We ran PET-OMAD-S (machine-learned potential) on AuInSn (space group #131) and found that its elastic Debye temperature θD is 103.6 K.
When Au2GeSe3 (space group #44) is calculated with r²SCAN, the volumetric mass density is 7.689 g/cc, the nearest-neighbor distance averaged over all atoms is 2.459 Å, the lattice constant a is 4.259 Å, the b-axis length is 12.12 Å, the length of lattice vector c is 5.885 Å and the average Au-site bond length (4 nearest neighbors) is 2.600 Å.
We ran PBEsol on KZn2AlS4 (space group #121) and found that its ΔEf is -0.92 eV atom⁻¹.
When CdAu2F8 (space group #12) is calculated with optB88-vdW, the ΔEf is -1.46 eV atom⁻¹.